gaseous S(NMe2)2, name: bis(dimethylamido)sulfur by CCSD(T)//ωB97X-D3(BJ) (remark: not checked against measurements; the ion is at best metastable) => adiabatic electron affinity (optimised anion fragmented but still loosely held together) -0.41 eV, E(neutral) − E(anion) at the optimised anion geometry (weakly bound fragments) 2.07 eV
gaseous HfF3(PMe3), name: trifluoro(trimethylphosphine)hafnium by ωB97M-V//ωB97X-D3(BJ) (remark: not checked against measurements) => adiabatic electron affinity (optimised anion fragmented but still loosely held together) 0.64 eV
gaseous Cu(nacnac)(OH2), name: aqua(N,N'-dimethyl-2,4-pentanediiminato)copper by PBE0-D3(BJ)//ωB97X-D3(BJ) (remark: not checked against measurements; the ion is at best metastable; a dipole-bound anion wouldn't show in this basis) => adiabatic electron affinity (optimised anion fragmented but still loosely held together) 0.04 eV
gaseous WO3, name: tungsten trioxide by PBE0-D3(BJ)//ωB97X-D3(BJ) => electron affinity (adiabatic) 3.45 eV
gaseous Sc(iPr)2, name: diisopropylscandium by ωB97M-V//ωB97X-D3(BJ) (remark: not checked against measurements) => EA (adiabatic, to the rearranged anion) 0.76 eV
gaseous AgO, name: silver monoxide by r2SCAN-D4//ωB97X-D3(BJ) => electron affinity (adiabatic) 1.38 eV
gaseous Pt(C2Me2)(CO)2, name: (2-butyne)dicarbonylplatinum by B2GP-PLYP-D3(BJ)//ωB97X-D3(BJ) (remark: not checked against measurements; more diffuse functions might bind the anion more; the ion is at best metastable) => electron affinity (adiabatic) 0.06 eV, anion vertical electron detachment energy (VEDE) 0.09 eV